PBE run on B1 In2 N4 Y1 [I4/mmm, tetragonal] finished: density = 6.316 g/cm3, average nearest-neighbor distance = 1.877 angstrom, lattice constant a = 5.024 angstrom, lattice constant c = 8.027 angstrom, mean distance between the boron site and the 2 closest atoms = 1.492 angstrom